Formula  Space group  Method  Result  expt.
SiGe2N4  Imma  PBEsol  density 5.759 g/cm³; mean distance to the nearest neighbour 1.902 Å; lattice constant a 5.705 Å; lattice constant b 5.731 Å; lattice constant c 8.092 Å; mean distance from Si to its 4 nearest neighbours 1.908 Å  -
VTaAlScO8  I-4  r2SCAN  density 5.879 g/cm³; mean distance to the nearest neighbour 1.843 Å; lattice constant a 5.002 Å; lattice constant c 9.749 Å; mean distance from Sc to its 8 nearest neighbours 2.235 Å; mean distance from Al to its 8 nearest neighbours 2.151 Å  -
Sn4Si7Ge  Cm  PBEsol  density 4.175 g/cm³; mean distance to the nearest neighbour 2.442 Å; lattice constant a 17.94 Å; lattice constant b 4.112 Å; lattice constant c 8.242 Å; β of the conventional cell 103.3 °  -
ordered TaAs0.25P0.75  Cm  r2SCAN  density 11.46 g/cm³; mean distance to the nearest neighbour 2.537 Å; lattice constant a 11.97 Å; lattice constant b 3.342 Å; lattice constant c 6.735 Å; β of the conventional cell 106.3 °  -
gamma-titanium aluminide  -  PBE  density 3.834 g/cm³; mean distance to the nearest neighbour 2.821 Å; mean distance from Al to its 12 nearest neighbours 2.841 Å; mean distance from Ti to its 12 nearest neighbours 2.841 Å  TiAl (γ, L1_0, P4/mmm): density 3.837 g/cm³
Fe2Co3ZnO8  Imm2  PBEsol  density 6.173 g/cm³; mean distance to the nearest neighbour 1.906 Å; lattice constant a 5.597 Å; lattice constant b 5.720 Å; lattice constant c 8.098 Å; mean distance from Fe to its 4 nearest neighbours 1.912 Å  -
BiNbO4 (bismuth niobate)  I41/amd  PBEsol  density 6.515 g/cm³; mean distance to the nearest neighbour 1.932 Å; lattice constant a 7.436 Å; lattice constant c 6.747 Å; mean distance from Nb to its 4 nearest neighbours 1.846 Å  BiNbO4 (phase not stated): density 7.297 g/cm³ (from XRD lattice parameters)
Sb2Ge2Se5  P-3m1  rVV10  density 5.512 g/cm³; mean distance to the nearest neighbour 2.854 Å; lattice constant a 4.094 Å; lattice constant c 16.27 Å; mean distance from Sb to its 6 nearest neighbours 2.952 Å  -